HSE predicts that AuSnAs (P3m1) (remark: without LO-TO splitting) has a highest zone-center phonon of 121 cm-1. GGA-PBEsol gives V3AuCu (I4mm) (remark: without LO-TO splitting) a highest zone-center phonon of 315 cm-1. MACE-MPA-0 (machine-learned potential) gives PtPdSi<sub>4</sub> (P4/mmm) (remark: without LO-TO splitting) a highest zone-center phonon of 282 cm-1. GGA-PBEsol predicts that KMg4SbBi2 (P4/mmm) (+2.4% uniaxial strain along [001], other dimensions held) (remark: without LO-TO splitting) has a highest zone-center phonon of 261 cm-1. PET-OMAD-S (machine-learned potential) gives rock-salt HfC (Fm-3m) (remark: without LO-TO splitting) a highest zone-center phonon of 401 cm-1. PBEsol+SOC predicts that In<sub>2</sub>Al<sub>2</sub>AsBi<sub>3</sub> (P3m1) (keeping the In<sub>2</sub>Al<sub>2</sub>AsSb<sub>3</sub> lattice) (remark: without LO-TO splitting) has a highest zone-center phonon of 352 cm-1. GGA-PBEsol predicts that K<sub>3</sub>ScBr<sub>6</sub> (C2/m) (remark: without LO-TO splitting) has a highest zone-center phonon of 241 cm-1. r²SCAN gives Ga<sub>5</sub>PBi<sub>3</sub>Sb (Imm2) (remark: without LO-TO splitting) a highest zone-center phonon of 298 cm-1. CHGNet 0.3.0 (machine-learned potential) gives YNiB<sub>2</sub> (Amm2) (+2.25% strain applied along the [100] axis) (remark: without LO-TO splitting) a highest zone-center phonon of 902 cm-1. rev-vdW-DF2 gives L12 Pt3Sn (Pm-3m) (+2% biaxial strain in the (001) plane, other dimensions held) (remark: without LO-TO splitting) a highest zone-center phonon of 152 cm-1. GGA-PBEsol gives Pd<sub>3</sub>In (Pm-3m) ([110] axis strained by +1.6%, remaining dimensions unchanged) (remark: without LO-TO splitting) a highest zone-center phonon of 198 cm-1. PET-OMat-S (machine-learned potential) gives NaMoCl<sub>6</sub> (R-3) (+2% strain applied along the [0001] axis) (remark: without LO-TO splitting) a highest zone-center phonon of 344 cm-1. r²SCAN predicts that ordered Mg<sub>0.4</sub>Cd<sub>0.6</sub>S (R3m) (+1.5% (0001) biaxial strain, out-of-plane dimension fixed) (remark: without LO-TO splitting) has a highest zone-center phonon of 380 cm-1. GGA-PBEsol predicts that ordered Sc<sub>0.5</sub>Al<sub>0.5</sub>N (P3m1) (remark: without LO-TO splitting) has a highest zone-center phonon of 662 cm-1. HSE gives In2Al3P5 (I-4m2) (at 1 GPa) (remark: without LO-TO splitting) a highest zone-center phonon of 468 cm-1. PET-MAD-S 1.6 (machine-learned potential) gives CaMgZnAl (F-43m) (remark: without LO-TO splitting) a highest zone-center phonon of 250 cm-1.